First-principles data

At the hybrid DFT (HSE06) level, tetragonal Li₅OBr₃ (space group P4/mmm, no. 123) shows a calculated Eg (direct) of 6.18 eV.

At the DFT (r2SCAN) level, monoclinic Rh-Al compound Rh₂Al₉ (space group P2₁/c, no. 14) shows a width of the energy window where the principal components of Re ε differ in sign of 0.00 eV, a C* value in CIELAB colour space of 4, a CIELAB lightness of 81, a CIELAB red–green component of 1, a b* value of -4 and a lowest principal plasma energy of 2.71 eV.

According to r2SCAN+rVV10, averaged at 300 K, monoclinic CaGeSe₂ (space group Pm, no. 6) has an average effective mass of holes of 0.36 m_e.

At the HSE06, on the structure from r2SCAN+rVV10 level, cubic LiZnSb shows an electronic contribution to the relative permittivity at the HSE06 level of 13.65.

At the r2SCAN+rVV10 level, ZnGe2S3 (space group P3m1) shows a magnetic moment of 0.00 μ_B/atom.

According to r2SCAN+rVV10, tetragonal Ag₂AlBSe₄ (space group I-4, no. 82) has an atomic volume of 21.5 Å^3/atom.

At the r2SCAN+D4, averaged at 300 K level, hexagonal silver iodide (AgI) (space group P6₃/mmc, no. 194) shows an average effective mass of holes of 0.95 m_e.

At the r2SCAN+rVV10 level, rhombohedral Cd₂P₂Se₆ (space group R-3, no. 148) (remark: without LO-TO splitting) shows a maximum zone-center phonon frequency (no LO-TO splitting) of 461 cm⁻¹.

At the r2SCAN+rVV10 level, kalsilite KAlSiO₄ (space group P31c, no. 159) shows a frequency of the softest optical mode at the Brillouin-zone center of -17 cm⁻¹ and a highest Γ-point phonon frequency including LO–TO splitting of 1137 cm⁻¹.

At the DFT (r2SCAN) level, tetragonal Li-Sn compound LiSn₃ (space group I4/mmm, no. 139) shows a r2SCAN plasma frequency of 6.74 eV, an electrical resistivity of a square nanowire 8 nm wide at room temperature (r2SCAN) of 40.7 micro-ohm cm, a phonon contribution to the resistivity at 77 K (Ziman formula, r2SCAN meta-GGA) of 7.67 micro-ohm cm, a phonon-limited temperature coefficient of resistivity α (r2SCAN, 300 K) of 0.34 % per K, a Drude momentum relaxation time at room temperature calculated with r²SCAN of 3.2 fs and an electrical resistivity anisotropy ratio (max/min) of 1.10.

At the DFT (r2SCAN) level, rhombohedral Sc-Nb-Ru compound ScNb₃Ru₄ (space group R-3m, no. 166) shows a largest atom-resolved magnetic moment of 0.17 Bohr magnetons, a saturation magnetic polarisation Js of 0.04 T, an unsigned degree of spin polarisation at EF of 47 % and an energy of the lowest non-ferromagnetic order relative to the ferromagnetic state of 1 meV per magnetic atom.

According to r2SCANh, monoclinic WOBr₃ (space group C2, no. 5) has an atomic volume of 27.0 Å^3/atom.

According to DFT (r2SCAN), tetragonal bismuth thorium telluride (BiThTe) (space group P4/nmm, no. 129) has a resistivity ρ at 300 K of 23.2 micro-ohm cm.

At the hybrid DFT (HSE06) level, La2NBrCl2 (space group C2/m) shows a calculated E_gap of 4.35 eV.

According to hybrid DFT (HSE06), rhombohedral lithium zirconium telluride (LiZrTe₂) (space group R-3m, no. 166) has a formation energy per atom of -1.06 eV/atom.

At the HSE06+D3 level, orthorhombic Cd₂IBr₃ (space group Pmn2₁, no. 31) shows a magnetic moment of 0.00 μ_B/atom.